Task: estimate the r2SCAN ΔSCF result for the V_As–Mg_Ga center in zinc-blende GaAs (F-43m, #216) (charge 0, atom: As with 3 Ga at 2.42 to 2.44 Å and 1 Mg at 2.60 Å, 2.6 Å from the defect) (remark: such values missed their lab check; one k-point can split like atoms by about 0.3 eV).
Answer: E_B(As 3d) − E_B(As 3d, perfect crystal) -0.45 eV, initial-state term of ΔE_B(As 3d) (defective minus perfect crystal) -0.48 eV and final-state relaxation contribution to the As 3d BE shift from the perfect-lattice value 0.03 eV